Calculated properties

Sr3Pd2Sn3 (space group Cmcm) by r2SCAN meta-GGA => ρλ product along the least favorable axis 30.3 ×10⁻¹⁶ Ω m²
Sr2CrPd3As4 (space group P-4m2) by r2SCAN meta-GGA => ρλ product along the least favorable axis 99.9 ×10⁻¹⁶ Ω m²
NiIrPt2 (space group R3m) by r2SCAN meta-GGA => ρλ product along the least favorable axis 20.6 ×10⁻¹⁶ Ω m²
Zn11Sn (space group I4_1/amd) by r2SCAN meta-GGA => ρλ product along the least favorable axis 18.4 ×10⁻¹⁶ Ω m²
Zr2IrAs (space group P2_1/m) by r2SCAN meta-GGA => ρλ product along the least favorable axis 23.4 ×10⁻¹⁶ Ω m²
LaAuAs (space group P3m1) by r2SCAN meta-GGA => ρλ product along the least favorable axis 22.3 ×10⁻¹⁶ Ω m²
SrPt2Ge2 (space group I4/mmm) by r2SCAN meta-GGA => ρλ product along the least favorable axis 38.5 ×10⁻¹⁶ Ω m²
SrYIn (space group P4/nmm) by r2SCAN meta-GGA => ρλ product along the least favorable axis 74.9 ×10⁻¹⁶ Ω m²